Simulation summary

Nb₃Te₄S₂ [C2/m] by r²SCAN+rVV10 => E_exfol 23.9 meV/Å²
ThGeTe₄ [Cmc2₁] by r²SCAN+rVV10 => E_exfol 22.33 meV/Å²
tin oxide (SnO) [Pmn2₁] by r²SCAN+rVV10 => E_exfol 22.4 meV/Å², exfoliation energy without dispersion correction 7.9 meV/Å²
AuGeTe [Pbcn] by r²SCAN+D4 => E_exfol 22.0 meV/Å², exfoliation energy without dispersion correction 8.41 meV/Å²
iron vanadium selenide (FeV₂Se₅) [Cmcm] by r²SCAN+rVV10 => E_exfol 19.6 meV/Å², exfoliation energy without dispersion correction 2.93 meV/Å²
magnesium aluminum selenide (MgAl₂Se₄) [R3̄m] by r²SCAN+rVV10 => E_exfol 14.7 meV/Å²
CuSbTe [C2/m] by r²SCAN+rVV10 => E_exfol 21.3 meV/Å², exfoliation energy without dispersion correction 6.65 meV/Å²
WO2Cl2 [Pmc21] by r²SCAN+D4 => E_exfol 9.4 meV/Å², IP of the freestanding monolayer 8.397 eV, net magnetic moment per unit area of a freestanding monolayer 0 μB per nm², calculated difference between the minimum direct gap and the fundamental band gap of the freestanding monolayer 0.07 eV, calculated bandgap difference ΔEg (isolated layer minus bulk crystal) 0.05 eV